Simulation summary

crystal  symmetry  case  functional  remark  ZPL (e⁻ capture at q = +1) [eV]  E_rel (e⁻ capture at q = +1) [eV]  emission peak energy for radiative electron capture in charge state +1 [eV]  PL FWHM (300 K, electron capture, initial charge +1) [eV]
Cu2O  Pn-3m  interstitial Pd  DFT-HSE06  a lower state may be missing; this method missed its lab check on levels  1.59  0.07  1.52  0.14